[G₀W₀@HSE06] 4H-barium manganite (P63/mmc): least direct gap within one spin by G0W0 from HSE06 = 3.95 eV, splitting of the conduction edge between the spins by G0W0 from HSE06 = 0.00 eV, band gap by G0W0 from HSE06 = 3.95 eV, splitting of the valence edge between the spins by G0W0 from HSE06 = 0.00 eV
[G₀W₀@HSE06] monoclinic CoO2 (cobalt dioxide) (C2/m): least direct gap within one spin by G0W0 from HSE06 = 2.00 eV, splitting of the conduction edge between the spins by G0W0 from HSE06 = 0.00 eV, band gap by G0W0 from HSE06 = 2.00 eV, splitting of the valence edge between the spins by G0W0 from HSE06 = 0.00 eV